Computed values

r2SCAN+SOC run on Nb3Au (P4/mmm), (110) facet, slab thickness = 9.5 Å (remark: doubtful) finished: electronic density of states near the Fermi level (within about 0.2 eV) = 0.945 states/eV per atom
HSE06 run on HfPtPd2, (100) film, about 10 Å thick ({110} on the underlying tetragonal axes), with Cu for the outermost Pd (remark: doubtful: this k-mesh is coarse for a metal) finished: WF = 4.05 eV
LDA run on ZrTaAu8 (Cmmm) finished: electronic density of states near the Fermi level (within about 0.4 eV) = 0.499 states/eV per atom
PBEsol+SOC run on Au12InSi (R-3) finished: electronic density of states near the Fermi level (within about 0.4 eV) = 0.287 states/eV per atom, ΔH_mix relative to Au6Si (R-3) and Au6In (R-3) = -18.35 meV atom⁻¹
PBEsol run on Hf4BN2 (Cmcm), O substituting for N, 1 in 12 finished: substitution energy E_sub = -1.23 eV
r2SCAN-L run on Sc4SbTeSeS (P2/m) finished: electronic density of states near the Fermi level (within about 0.4 eV) = 0.524 states/eV per atom, ΔH_mix relative to Sc4SbTeSe2 (P2/m) and Sc4SbTeS2 (P2/m) = -7.200 meV atom⁻¹
r2SCAN run on TaRuCuPt3 (R3m) finished: volume per atom = 15.2 Å³ per atom
PBEsol run on La2PdCu3Al4 (C222), Li substituting for Cu (4-fold site), 1 in 9 finished: substitution energy E_sub = 0.39 eV